Task: estimate the r²SCAN result for Ru interstitial in a-Ni50Ta50 (atom relaxed after insertion at the largest voids, unweighted mean over sites) (remark: this method missed its lab check; a learned potential made the glass; single hops understate the barrier to diffusion).
Answer: migration barrier of the lowest-energy single hop, relative to its starting site 1.39 eV

Task: estimate the CCSD(T)//ωB97X-D3(BJ) result for the CHCl + Br channel of gas-phase CHClBr dissociation (remark: not checked against measurements; a ground state's spin is unsure; spin-contaminated).
Answer: bond dissociation energy D_0 2.91 eV